First-principles data

| formula | space group | system | functional | remark | result |
|---|---|---|---|---|---|
| CaCrTeO6 | P-31c | (0001) surface plane, terminated by half a plane of Ca over 3 O, from the bulk band edges | r2SCAN | - | E_vac − E_CBM 3.68 eV |
| DyAl3Cl12 | P3_112 | Ti substitutional on Al (Ti(Al)), site 6c at 0.03 0.44 0.27 | r2SCAN+rVV10 with HSE06 band edges | - | zero-phonon line energy E_ZPL for capture of an electron by the defect with charge +1 3.19 eV; reorganization energy for electron capture by the q = +1 defect 0.69 eV; ⟨ħω⟩ (e⁻ capture, initial q = +1) 34 meV; lower-bound estimate of the Huang–Rhys parameter S for electron trapping in charge state +1 20.4; classical activation energy for non-radiative electron capture by a centre of charge +1 2.26 eV; PL peak position for radiative electron capture by the +1 charge state 2.50 eV |
| GaF3 | R-3c | (11-20) surface plane, terminated by 2 F over F | r2SCAN | - | surface formation energy 0.86 J m-2 |
| ScAl3C3 | P6_3/mmc | (10-10) surface plane, terminated by Al2C (out of Al3C3) over AlC2 (out of Al3C3) and 2 Sc, from the bulk band edges | r2SCAN | - | E_vac − E_CBM 3.65 eV |
| MgCdO2 | Cm | Mg vacancy, site 2a at 0 0 0 | r2SCAN with HSE06 band edges | further charges may be stable | number of unpaired electrons (q = +2) 0.00; number of unpaired electrons (q = -1) 1; number of unpaired electrons (q = -2) 0.00 |
| Cu3P4S3Br3 | Pnma | Cu vacancy (V(Cu)), site 8d at 0.18 0.02 0.47 | r2SCAN with HSE06 band edges | further charges may be stable | transition level ε(0/-) measured from the VBM 0.03 eV; transition level ε(0/-) measured down from the CBM 2.68 eV |
| K2NiF4-type Ca2SiO4 | I4/mmm | Al substitutional on Si (Al(Si)) | r2SCAN with HSE06 band edges | further charges may be stable | emission FWHM at 300 K for electron capture in charge state 0 0.67 eV |
| ZnIn2Te3Se | P1 | In vacancy (V(In)), site 1a at 0.48 0.52 1.0, in the growth that favours it most | r2SCAN+rVV10 with HSE06 band edges | - | defect formation energy with EF halfway between the VBM and CBM 1.92 eV |